## PdPtNi2 (Cmmm, orthorhombic), in the FePtNi2 lattice
PBEsol results
mean distance to the nearest neighbour: 2.561 Å
mean distance from the Pd site to its 12 nearest neighbours: 2.570 Å

## Sr2GaSbO6 (P4/mmm, tetragonal), in the Ba2GaSbO6 lattice
PBE results
mean distance to the nearest neighbour: 2.160 Å
mean distance from the Sr site to its 12 nearest neighbours: 2.908 Å

## NiCu (R-3m, rhombohedral), in the TiCu lattice
PBEsol results
mean distance to the nearest neighbour: 2.660 Å
mean distance from the Ni site to its 12 nearest neighbours: 2.695 Å

## 6H-silicon carbide (P6_3mc, hexagonal), +1.8% shear deformation between [11-20] and [0001]
PBE results
mean distance to the nearest neighbour: 1.890 Å
shortest distance from Si to its first shell of neighbours: 1.889 Å
longest distance from Si to its first shell of neighbours: 1.903 Å